Calculated properties

interstitial B in a stack of amorphous HfO2 between TiN(001) electrodes (1.3 Å from the electrode's outer plane at interface 1, 8.6×10¹³ per cm²) was studied in LAK (remark: one site in one model; another form of the defect shifts it differently; only its sign was checked against measurements), where its ΔΦ_B,n (> 0 when the effective work function increases) equals 0.02 eV.